K4CdAsP [R3m] (on the lattice of K4ZnAsP) was studied in DFT-r2SCAN, where its hole mass (harmonic mean over directions) equals 1.941 m_e.
BaKP [No. 216] (+2.4% equibiaxial strain in (110)) was studied in rSCAN (remark: doubtful), where its hole mass (harmonic mean over directions) equals 1.370 m_e.
Within DFT-PBEsol, BiCa2O6Sb [No. 148] (remark: doubtful) is found to have a hole mass (harmonic mean over directions) of 1.985 m_e.
I7Nb3Te [No. 156] (+1.6% strain along [11-20], no Poisson relaxation) was studied in rev-vdW-DF2 (remark: doubtful), where its hole mass (harmonic mean over directions) equals 2.313 m_e.
Within DFT-PBEsol, Al7As3P3Sb [No. 44] (remark: doubtful) is found to have a hole mass (harmonic mean over directions) of 0.385 m_e.
Within r²SCAN+D3(BJ), I4KSb [No. 12] is found to have a hole mass (harmonic mean over directions) of 0.639 m_e, a shear modulus (Hill average) of 6.41 GPa, a Young's modulus (Hill average) of 16.23 GPa and a Poisson's ratio (Hill average) of 0.265.
C14H14Cl2N2OZn [No. 2] (under an applied pressure of 3 GPa) was studied in LDA+U (remark: doubtful), where its hole mass (harmonic mean over directions) equals 1.782 m_e.
Within r²SCAN+D3(BJ), C7H5Br2NO2 [P-1] (-1% uniaxial strain along [010]) is found to have a hole mass (harmonic mean over directions) of 2.796 m_e, an energy relative to the unstrained cell of 0.137 meV/atom and a uniaxial stress, positive in tension of -0.349 GPa.
C3H12AlN [R3m] was studied in SCAN+rVV10 (remark: doubtful), where its hole mass (harmonic mean over directions) equals 3.295 m_e.
Within DFT-PBEsol, B2In2N5Sc [No. 8] (constrained to the In2AlB2N5 lattice) (remark: doubtful) is found to have a hole mass (harmonic mean over directions) of 1.053 m_e.
Within GLLB-SC, HfSe10Sn4 [No. 164] is found to have a hole mass (harmonic mean over directions) of 0.344 m_e.
Within mBJ, NaBaHfNbO6 [F-43m] (remark: doubtful) is found to have a hole mass (harmonic mean over directions) of 1.587 m_e.
Al2F8Hf [No. 12] (+1% equibiaxial strain in (010)) was studied in TM, where its hole mass (harmonic mean over directions) equals 1.925 m_e.
SrSbVO5 [P-1] (-3% biaxial strain in the (100) plane) was studied in DFT-r2SCAN, where its hole mass (harmonic mean over directions) equals 1.471 m_e, its energy relative to the unstrained cell equals 6.451 meV/atom and its mean in-plane stress, positive in tension equals -2.103 GPa.
CaH6MgSr [No. 156] was studied in WC, where its hole mass (harmonic mean over directions) equals 0.399 m_e.
anatase TiO2 [I41/amd] (+1.5% shear strain between [001] and [110]) was studied in DFT-HSE06 (remark: doubtful), where its hole mass (harmonic mean over directions) equals 1.414 m_e. Experiment gives unstrained TiO2 (anatase, I41/amd) a hole mass of 0.8 m_e.
Cs3O4Re [No. 121] was studied in DFT-PBEsol, where its hole mass (harmonic mean over directions) equals 2.667 m_e.
Ac2ClNO [No. 156] was studied in SG4, where its hole mass (harmonic mean over directions) equals 4.229 m_e, its shear modulus (Hill average) equals 28.41 GPa, its Young's modulus (Hill average) equals 74.21 GPa, its elastic constant C11 equals 125.1 GPa and its elastic constant C12 equals 73.44 GPa.
Within DFT-PBEsol, alpha-H2O4U is found to have a hole mass (harmonic mean over directions) of 1.691 m_e.
MoO4Pb [No. 88] (under an applied pressure of 16 GPa) was studied in DFT-r2SCAN, where its hole mass (harmonic mean over directions) equals 0.961 m_e.
CdPb3SSe3 [No. 44] (ε_[100] = +2%, uniaxial) was studied in rVV10 (remark: doubtful), where its hole mass (harmonic mean over directions) equals 0.246 m_e.
Within rSCAN, B2CrGaO6 [No. 148] (ε_[0001] = +2.25%, uniaxial) (remark: doubtful) is found to have a hole mass (harmonic mean over directions) of 3.372 m_e.
GaScO3 [R3m] was studied in LAK, where its hole mass (harmonic mean over directions) equals 0.747 m_e.
O2S [No. 41] was studied in TM, where its hole mass (harmonic mean over directions) equals 2.183 m_e.
Within rVV10, CH7N7O4 [No. 7] (remark: doubtful: the cell isn't fully relaxed) is found to have a hole mass (harmonic mean over directions) of 4.504 m_e.
K3Na2AuO2Te [P-4m2] (+2% biaxial strain in the (001) plane, other dimensions held) was studied in DFT-r2SCAN, where its hole mass (harmonic mean over directions) equals 1.678 m_e, its energy relative to the unstrained cell equals 3.924 meV/atom and its mean in-plane stress, positive in tension equals 1.114 GPa.
Within HSE06+D3, CClN [No. 107] (under an applied pressure of 1.5 GPa) (remark: doubtful) is found to have a hole mass (harmonic mean over directions) of 1.351 m_e.
BaCl4Sr [No. 123] (+0.8% equibiaxial strain in (110)) was studied in mBJ, where its hole mass (harmonic mean over directions) equals 1.458 m_e.
Within DFT-r2SCAN, Cs4CdZnSn2 [C2/m] is found to have a hole mass (harmonic mean over directions) of 0.808 m_e, a shear modulus (Hill average) of 4.20 GPa, a Young's modulus (Hill average) of 11.30 GPa, a Poisson's ratio (Hill average) of 0.346 and a longitudinal speed of sound in a polycrystal of 2.031 km/s.
Within DFT-HSE06, BaAl2O4 [P6322] (remark: doubtful) is found to have a hole mass (harmonic mean over directions) of 3.003 m_e.
Within vdW-DF, F2GaH4Lu [No. 139] (remark: doubtful) is found to have a hole mass (harmonic mean over directions) of 0.513 m_e.
CuAlF4 [P-43m] (at 2 GPa) was studied in DFT-PBEsol (remark: doubtful), where its hole mass (harmonic mean over directions) equals 9.198 m_e.